Calculated properties

RbP (P212121), temperature: 300 by Boltzmann equation in r2SCAN+rVV10 -> mean lattice thermal conductivity at 300 K by the Boltzmann equation in r2SCAN 0.79 W/(m K)
Pt2P3S (P-1) by r2SCAN (remark: without LO-TO splitting) -> highest zone-center phonon 502 cm⁻¹
TiGa2Al (I4/mmm) by r2SCAN -> volume 15.3 Å³ per atom
Nb2ZnC (P63/mmc) by r2SCAN -> formation energy -0.43 eV per atom